- CHCCHC adsorbed on the Ru(0001) surface precovered with 3.9 × 10^14 O atoms/cm², surface cell area 1.02 nm²: rev-vdW-DF2 (remark: this method missed its lab check on clean surfaces) energy of formation from CH4(g) and H2(g) 4.47 eV, coverage-induced change in adsorption energy from the clean surface (positive if weaker) 0.78 eV
- SiCl2CH2CHCH2 on Si-terminated MnP-type RhSi(011), axes b < a < c: rev-vdW-DF2 (remark: this method missed its lab check; some starts fell apart, so it may be short-lived) energy of formation from CH4(g), SiH4(g), HCl(g) and H2(g) -0.63 eV
- substitutional nitrogen impurity (N_O) in low-density (5.24 g cm⁻³) amorphous InGaZnO4, O site, d(O–Ga) = 1.86, 1.88 Å and d(O–Zn) = 2.04 Å in the pristine structure, EF = E_CBM, chemical potentials from ½N2 and ½O2: HISS (remark: a learned potential made the glass; not checked against measurements, and a related check on crystals missed; one site in one model) energy of formation for charge state +1 6.32 eV, energy of formation for charge state -1 3.51 eV
- OSiO surface species on an Al3Ti(110) slab with aluminum termination: optB88-vdW//rev-vdW-DF2 (remark: the same calculation in rev-vdW-DF2 missed its lab check; the surface itself rearranges) energy of formation from H2O(g), SiH4(g) and H2(g) -3.18 eV
- Ir(CF3C(O)CC(CF3)O)* on Ir(111): RPBE//rev-vdW-DF2 (remark: the same calculation in rev-vdW-DF2 missed its lab check) formation energy w.r.t. Ir(s) + H2O(g) + CH4(g) + HF(g) + H2(g) 13.71 eV
- Mo2N(001) slab (β phase, Mo/N termination) with MoNCl4 adsorbed: RPBE//rev-vdW-DF2 (remark: the same calculation in rev-vdW-DF2 missed its lab check; some starts fell apart, so it may be short-lived) formation energy relative to Mo(s), HCl(g), NH3(g) and H2(g) -3.98 eV
- O interstitial in 2:3:1 (In:Ga:Zn) amorphous In-Ga-Zn oxide, at a site where it rests at charge 0 as a peroxide ion, with O bonded to In at 2.13 Å, In at 2.19 Å, and O bonded to Ga at 2.00 Å, Zn at 2.01 Å, Fermi level at the conduction band minimum, against ½O2: DD-PBE0 (remark: a learned potential made the glass; not checked against measurements, and a related check on crystals missed; one site in one model) energy of formation for charge state 0 0.96 eV, energy of formation for charge state -2 -1.55 eV
- SiHF adsorbed on Mo(321): optB88-vdW//rev-vdW-DF2 (remark: the same calculation in rev-vdW-DF2 missed its lab check) energy of formation from HF(g), SiH4(g) and H2(g) -3.17 eV
- hydrogen adatom on hydrogen-precovered rhodium (111) (6.0 × 10¹⁴ preadsorbed atoms/cm²), surface cell area 1.01 nm²: rev-vdW-DF2 (remark: this method missed its lab check on clean surfaces) ΔE_form, H2(g) reference -0.48 eV, coverage-induced change in adsorption energy from the clean surface (positive if weaker) 0.04 eV
- Mo(cyclo[CCHCHCHCHCH]) adsorbed on Si-terminated tetragonal MoSi2(112): r²SCAN+rVV10//rev-vdW-DF2 (remark: the same calculation in rev-vdW-DF2 missed its lab check) formation energy with Mo(s), CH4(g) and H2(g) as reference states 5.50 eV
- TaCp(CO)2 adsorbed on Al-terminated Al3Ta(110): RPBE//rev-vdW-DF2 (remark: the same calculation in rev-vdW-DF2 missed its lab check; some starts fell apart, so it may be short-lived) formation energy relative to Ta(s), CH4(g), H2O(g) and H2(g) 9.28 eV
- interstitial F in amorphous Ga-Zn oxide (Ga:Zn = 1:1), at a site where it rests at charge -1 as a fluoride ion, with F bonded to Zn at 1.97 Å, Zn at 2.08 Å, Zn at 2.25 Å, Fermi level at the conduction band minimum, against ½F2: DFT (r2SCAN) (remark: a learned potential made the glass; not checked against measurements; one site in one model) energy of formation for charge state -1 -3.16 eV